Simulation summary

crystal, space group, case, theory, result
IrO2, P42/mnm, (101) surface, r2SCAN, surface energy 2.00 J m⁻²
orthorhombic Mg3WN4 (120), No. 31, -, r2SCAN, surface energy 1.34 J m⁻²
quadruple perovskite YCu3Cr4O12, -, -, r²SCAN+U, rigidity modulus 114 GPa; Young's modulus of elasticity 295 GPa
monoclinic V3Si2O8 (10-2), No. 14, -, r2SCAN, vacuum work function 4.46 eV